DFT results

formula & symmetry & method & computed band gap E$_{g}$ [eV] \\
\hline
Na2ZnSn5 & I-42d & DFT-PBE & 0.4 \\
AgK$_{2}$S$_{4}$Ta & Fddd, orthorhombic & r2SCAN+rVV10 & 2.7 \\
Ba$_{2}$O$_{6}$TaTl & Fm-3m, cubic & DD-r2SCANH with spin-orbit coupling & 4.5 \\
Ra2CdAs2 & Ibam & hybrid DFT (HSE06) & 1.2 \\
FeS$_{2}$Ti & P-3m1, trigonal & hybrid DFT (HSE06) & 0.0 \\
Au$_{2}$HgP$_{2}$ & Cmcm, orthorhombic & r2SCAN+rVV10 & 0.0 \\
B$_{3}$BeLiN$_{4}$ & R3m, rhombohedral & r2SCANh & 4.9 \\
ordered Ga$_{0.5}$Al$_{0.5}$N & Pna2$_{1}$, orthorhombic & an optimally tuned hybrid with spin-orbit coupling & 5.0 \\